Computed values

formula  space group  system  theory  remark  γ_surf [J/m^2]
LiCdBO₃(001) surface  P1̄, No. 2  slab thickness = 16.5 Å  rVV10  doubtful: it includes the strain energy of another functional's geometry  0.50
Mg₂PdAu₆(010) surface  C2/m, No. 12  slab thickness = 3.9 Å  r²SCAN+SOC  doubtful: it includes the strain energy of another functional's geometry  1.24
TiTa₄Mn₅(110) surface  P4/mmm, No. 123  slab thickness = 4.3 Å  GGA-PBEsol  -  2.94
TiTaMo₄(100) surface  Cmmm, No. 65  slab thickness = 8.9 Å  HSE  doubtful: it includes the strain energy of another functional's geometry  2.97
PtPd₄Cu₄(100) surface  I4/mmm, No. 139  slab thickness = 8.0 Å  DFT-LDA  doubtful: it includes the strain energy of another functional's geometry  2.26
YbTl3  Pm-3m  (111) surface, 10.9 Å film  GGA-PBEsol  -  0.55
Fr2HCl  R-3m  (11-20) surface, 14.2 Å film  PET-MAD-S 1.6 (machine-learned potential)  -  0.18
Sc₂IrAg(110) surface  Fm3̄m, No. 225  slab thickness = 9.3 Å  r²SCAN  -  1.36
CrNi₄(100) surface  I4/m, No. 87  slab thickness = 8.3 Å  MEAM (force field)  -  2.16
MoFe₂Pt₃(110) surface  P4/mmm, No. 123  slab thickness = 3.8 Å  HSEsol  doubtful: it includes the strain energy of another functional's geometry  2.51
AgAuSn  F-43m  (110) surface, 13.6 Å film  HSE  doubtful: it includes the strain energy of another functional's geometry  0.72
ordered Rb₀.₅Na₀.₅HgBr₃(112̄0) surface  R3̄, No. 148  slab thickness = 7.1 Å  HSE  doubtful: it includes the strain energy of another functional's geometry  0.03
BaMn2Bi2  I4/mmm  (100) surface, 4.5 Å film  GGA-PBEsol  not the ground state  0.65
MgLa₃Al(001) surface  Cmcm, No. 63  slab thickness = 5.4 Å  GGA-PBEsol  -  0.85
Y₆CoBr₁₀(010) surface  P1̄, No. 2  slab thickness = 8.0 Å  PET-OMat-S (machine-learned potential)  -  0.06
Cu₃Zn(111) surface  Pm3̄m, No. 221  slab thickness = 6.3 Å  DFT-LDA  doubtful: it includes the strain energy of another functional's geometry  1.61